{"compound": "Cs₂ZrAs₂", "space_group": "Ibam", "method": "r2SCAN+rVV10", "net moment [μB/atom]": 0.00}
{"compound": "ScTc", "space_group": "Pmma", "method": "r2SCAN", "net moment [μB/atom]": 0.00}
{"compound": "NaLiV₂Cl₆", "space_group": "R3", "method": "r2SCAN+U", "net moment [μB/atom]": 0.00}
{"compound": "RbSm₂CuSe₄", "space_group": "Cmcm", "method": "r2SCAN", "remark": "4f moments left out", "net moment [μB/atom]": 0.00}
{"compound": "CsSrBr3", "space_group": "I4/mcm", "method": "r2SCAN+rVV10", "net moment [μB/atom]": 0.00}
{"compound": "BaSrI4", "space_group": "P212121", "method": "HSEsol", "net moment [μB/atom]": 0.00}
{"compound": "AgCd", "space_group": "R3", "method": "r2SCAN", "net moment [μB/atom]": 0.00}
{"compound": "RaBaI₃", "space_group": "Cmc2₁", "method": "r2SCAN+rVV10", "net moment [μB/atom]": 0.00}
{"compound": "AgBi₃Te₃S₂", "space_group": "P2₁/m", "method": "PBE", "net moment [μB/atom]": 0.00}
{"compound": "HfTi₂N₂", "space_group": "Immm", "method": "r2SCAN", "net moment [μB/atom]": 0.00}
{"compound": "Ca₂MnN₂", "space_group": "I4/mmm", "method": "r2SCAN+rVV10", "net moment [μB/atom]": 0.00}
{"compound": "LuPt₂Cu", "space_group": "Fm3̄m", "method": "r2SCAN", "net moment [μB/atom]": 0.00}
{"compound": "Mn2FeCoSb4", "space_group": "P2/m", "method": "PBE", "net moment [μB/atom]": 0.92}
{"compound": "YI₃ (yttrium iodide)", "space_group": "P6₃/mmc", "method": "HSE06+D3", "net moment [μB/atom]": 0.00}
{"compound": "AgPb₄O₄Cl", "space_group": "P4/n", "method": "r2SCAN+rVV10", "net moment [μB/atom]": 0.00}
{"compound": "Cs₂Rh₃Te₄", "space_group": "Fmmm", "method": "PBE", "net moment [μB/atom]": 0.00}
{"compound": "Ti₂Ga", "space_group": "P6₃/mmc", "method": "r2SCAN", "net moment [μB/atom]": 0.33}
{"compound": "Lu₄Zn₁₅", "space_group": "C2/m", "method": "r2SCAN", "net moment [μB/atom]": 0.00}
{"compound": "Ba2BiSbO6", "space_group": "R-3", "method": "PBE", "net moment [μB/atom]": 0.00}
{"compound": "Li₂EuO₂", "space_group": "P3̄m1", "method": "PBE", "net moment [μB/atom]": 1.40}
{"compound": "Ta₂VO₃", "space_group": "P4/mmm", "method": "PBE", "net moment [μB/atom]": 0.11}
{"compound": "AcThO₂N", "space_group": "P3m1", "method": "r2SCAN", "net moment [μB/atom]": 0.00}
{"compound": "CoPO4", "space_group": "Pnma", "method": "r2SCAN", "net moment [μB/atom]": 0.00}
{"compound": "K2LiCuO2", "space_group": "Fmmm", "method": "r2SCAN", "net moment [μB/atom]": 0.00}
{"compound": "CsFe(CO₃)₂", "space_group": "R3̄", "method": "r2SCANh", "net moment [μB/atom]": 0.00}
{"compound": "RbRuOF₄", "space_group": "C2/m", "method": "r2SCAN+rVV10", "net moment [μB/atom]": 0.00}
{"compound": "CsI", "space_group": "P-6m2", "method": "PBE", "net moment [μB/atom]": 0.00}
{"compound": "LiMn3O2F3", "space_group": "C2", "method": "r2SCAN+U", "net moment [μB/atom]": 0.00}
{"compound": "BaSmCuFeO₅", "space_group": "P4mm", "method": "r2SCAN+U", "remark": "4f moments left out", "net moment [μB/atom]": 0.00}
{"compound": "RbAg₂VS₄", "space_group": "I4̄2m", "method": "r2SCAN+rVV10", "net moment [μB/atom]": 0.00}
{"compound": "Ir₅Cu₄Zn", "space_group": "P4/n", "method": "PBE", "net moment [μB/atom]": 0.00}
{"compound": "lizardite-type Co₃Si₂O₅(OH)₄", "space_group": "P31m", "method": "r2SCAN+U+rVV10", "remark": "the magnetic order is undecided", "net moment [μB/atom]": 0.50}